Simulation summary

Q: What does SevenNet-0 (machine-learned potential) give for tetragonal PdMgSrSi₂ (space group #119)?
A: The bulk modulus B0 is 72 GPa.

Task: estimate the DFT-LDA result for the (100) surface plane of orthorhombic Ag₃Au₂ (space group #43) (d_slab = 9.7 Å) (remark: doubtful).
Answer: density of states N(E) averaged over approximately EF ± 0.2 eV 0.261 states/eV per atom

Q: What does DFT (PBEsol) give for hexagonal Fe₅Mn (space group #191)?
A: The ρ is 9.214 g/cc, the mean nearest-neighbour (NN) spacing is 2.265 Å, the length of lattice vector a is 3.809 Å, the unit-cell parameter c is 4.792 Å, the average distance between Fe and its 11 nearest neighbours is 2.418 Å and the average distance between Mn and its 11 nearest neighbours is 2.486 Å.

Q: What does HSEsol give for SrYAgSe3 (space group Cmcm)?
A: The calculated max. energy gap near EF is 2.250 eV and the calculated ε(lowest unoccupied) − ε(highest occupied) is 2.250 eV.